1. MgV2Cl6 (C2/m): r2SCAN+U+rVV10 formation energy -1.80 eV per atom